First-principles data

We ran r²SCAN on Ba6AgInN2 (#187) and found that its theoretical bandgap is 0.0 eV.
We ran vdW-DF3-opt2 on LiW2N4H3 (#156) and found that its formation enthalpy is -0.6 eV per atom.
We ran r²SCAN on LaPd2Si (#62) and found that its volume per atom is 19 Å³ per atom.
When KNa2BAs2 (I4/mmm) is calculated with r²SCAN, the high-frequency dielectric constant ε∞ is 4.58.
When ThIn (#57) is calculated with r2SCAN, from the Fermi surface, the direction-averaged plasma frequency is 2.48 eV.
When CuAu-ordered Ga2SbAs (P-4m2) is calculated with HSE06, the formation enthalpy is -0.3 eV per atom.
We ran r2SCAN+rVV10, calibrated on Cs2SnH2F4 (#12) and found that its ¹¹⁹Sn isomer shift is 1.13 mm/s.
We ran Boltzmann equation in PET-OMat, on a structure that the potential relaxed and DFT didn't on Ba3Rh(CN)3 (#176) (temperature: 300) and found that its mean phonon thermal conductivity κph at 300 K from the Peierls-Boltzmann equation with a learned interatomic potential is 1.43 W/m·K, its lattice thermal conductivity (LTC) along the highest-LTC direction, MLFF-based BTE, 300 K is 1.81 W/m·K, its smallest principal value of the MLIP-based BTE lattice thermal conductivity tensor at 300 K is 1.24 W/m·K, its ratio of largest to smallest principal lattice thermal conductivity at 300 K from the phonon Boltzmann equation with a machine-learnt potential is 1.46, its average isotopically pure lattice thermal conductivity at 300 K (BTE, machine-learning potential) is 1.43 W/m·K and its average fractional linewidth Γ/ω at T = 300 K from the phonon BTE with an ML potential is 7.5 %.